## monoclinic In$_{3}$Cd$_{3}$As$_{2}$PSe$_{3}$ (Cm), carriers: electrons
HSE06 with spin-orbit coupling where it matters, at 300 K results
n-type DOS effective mass m$_{d}$* at the HSE06 level: 0.07 mₑ

## PbSb2O6-type SrSb2O6 (P-31m)
HSE06 with spin-orbit coupling where it matters, at 300 K results
n-type DOS effective mass m$_{d}$* at the HSE06 level: 0.42 mₑ

## BaGeSiO5 (P212121), carriers: electrons
HSE06 with spin-orbit coupling where it matters, at 300 K results
n-type DOS effective mass m$_{d}$* at the HSE06 level: 0.51 mₑ

## hexagonal Ge$_{2}$MoN$_{4}$ (P$\bar{6}$m2), carriers: electrons
HSE06 with spin-orbit coupling where it matters, at 300 K results
n-type DOS effective mass m$_{d}$* at the HSE06 level: 0.81 mₑ

## orthorhombic SiS$_{2}$O$_{8}$ (Pnnm)
HSE06 with spin-orbit coupling where it matters, at 300 K results
n-type DOS effective mass m$_{d}$* at the HSE06 level: 0.48 mₑ

## calcite-type indium borate
HSE06 with spin-orbit coupling where it matters, at 300 K results
n-type DOS effective mass m$_{d}$* at the HSE06 level: 0.46 mₑ

## BeSi4O9 (Aem2)
HSE06 with spin-orbit coupling where it matters, at 300 K results
n-type DOS effective mass m$_{d}$* at the HSE06 level: 0.52 mₑ

## hexagonal Nd$_{2}$Si$_{3}$O$_{9}$ (P6$_{3}$/mcm)
HSE06 with spin-orbit coupling where it matters, at 300 K results
remark: without spin-orbit coupling
n-type DOS effective mass m$_{d}$* at the HSE06 level: 0.62 mₑ

## Ge2O3(TeO3) (P31m)
HSE06 with spin-orbit coupling where it matters, at 300 K results
n-type DOS effective mass m$_{d}$* at the HSE06 level: 1.60 mₑ

## rhombohedral AlInO$_{3}$ (R3c)
HSE06 with spin-orbit coupling where it matters, at 300 K results
n-type DOS effective mass m$_{d}$* at the HSE06 level: 0.32 mₑ

## orthorhombic Zn$_{3}$Mg$_{4}$O$_{7}$ (Cmmm), carriers: electrons
HSE06 with spin-orbit coupling where it matters, at 300 K results
n-type DOS effective mass m$_{d}$* at the HSE06 level: 0.29 mₑ

## monoclinic Ga$_{3}$NdCaO$_{7}$ (P2$_{1}$)
HSE06 with spin-orbit coupling where it matters, at 300 K results
remark: without spin-orbit coupling
n-type DOS effective mass m$_{d}$* at the HSE06 level: 0.40 mₑ

## triclinic Ga$_{2}$Mg$_{3}$BaGe$_{2}$O$_{10}$Cl$_{2}$ (P$\bar{1}$)
HSE06 with spin-orbit coupling where it matters, at 300 K results
n-type DOS effective mass m$_{d}$* at the HSE06 level: 0.37 mₑ

## YAsO4 (P21/c), carriers: electrons
HSE06 with spin-orbit coupling where it matters, at 300 K results
n-type DOS effective mass m$_{d}$* at the HSE06 level: 0.47 mₑ

## tetragonal GaAsO$_{4}$ (gallium arsenate) (I$\bar{4}$)
HSE06 with spin-orbit coupling where it matters, at 300 K results
n-type DOS effective mass m$_{d}$* at the HSE06 level: 0.50 mₑ

## Tl2GeO3 (C2/c), carriers: electrons
HSE06 with spin-orbit coupling where it matters, at 300 K results
n-type DOS effective mass m$_{d}$* at the HSE06 level: 0.65 mₑ